First-principles data

formula; space group; case; method; remark; result
tetragonal CaSrTi₂O₆; P4mm; (001)-plane biaxial strain: +1.5%; GGA-PBE; -; "ΔE vs. the undeformed cell 4.288 meV/atom; average in-plane stress (tensile positive) 3.946 GPa"
Cd3Hg2Se5; I-4m2; -1.2% biaxial strain in the (110) plane; PET-OMat-S (machine-learned potential); -; "ΔE vs. the undeformed cell 1.163 meV/atom; average in-plane stress (tensile positive) -0.503 GPa"
orthorhombic CdZnSSe; Pmm2; (100)-plane biaxial strain: +1.5%; r²SCAN; -; "ΔE vs. the undeformed cell 3.715 meV/atom; average in-plane stress (tensile positive) 1.648 GPa"
orthorhombic Pb₂HfTiO₆; Pmm2; (001)-plane biaxial strain: -0.8%; GGA-PBE; -; "ΔE vs. the undeformed cell 0.882 meV/atom; average in-plane stress (tensile positive) -1.199 GPa"
tetragonal K₃ZnH₅; I4/mcm; (001)-plane biaxial strain: -1.5%; GGA-PBEsol; -; "ΔE vs. the undeformed cell 1.502 meV/atom; average in-plane stress (tensile positive) -0.526 GPa"
LiCdPO4; Pnma; -2.25% uniaxial strain along [100]; GGA-PBEsol; -; "ΔE vs. the undeformed cell 1.627 meV/atom; uniaxial stress (+ tensile, − compressive) -1.786 GPa"
orthorhombic ordered Hf₀.₂₅Ti₀.₇₅O₂; C222; +2.4% uniaxial strain parallel to [010]; DFT-LDA; -; "ΔE vs. the undeformed cell 2.240 meV/atom; uniaxial stress (+ tensile, − compressive) 2.745 GPa"
Ti2AlN; P63/mmc; -3% biaxial strain in the (0001) plane, other dimensions held; PET-MAD-S 1.6 (machine-learned potential); -; "ΔE vs. the undeformed cell 23.64 meV/atom; average in-plane stress (tensile positive) -10.62 GPa"
monoclinic ordered Zr₁.₅Ti₀.₅N; Pm; (010)-plane biaxial strain: +2.4%; PET-MAD-S 1.6 (machine-learned potential); -; "ΔE vs. the undeformed cell 16.95 meV/atom; average in-plane stress (tensile positive) 7.189 GPa"
orthorhombic VTaSe₄; Cmmm; -1.5% uniaxial strain parallel to [001]; CHGNet 0.3.0 (machine-learned potential); -; "ΔE vs. the undeformed cell 0.545 meV/atom; uniaxial stress (+ tensile, − compressive) -0.435 GPa"
tetragonal YNi₂Si₂; I4/mmm; (001)-plane biaxial strain: +1.5%; MACE-MPA-0 (machine-learned potential); -; "ΔE vs. the undeformed cell 3.761 meV/atom; average in-plane stress (tensile positive) 2.610 GPa"
LiMnPO4; Pnma; +3% uniaxial strain along [001], other dimensions held; PET-OMat-S (machine-learned potential); not the ground state; "ΔE vs. the undeformed cell 4.686 meV/atom; uniaxial stress (+ tensile, − compressive) 4.369 GPa"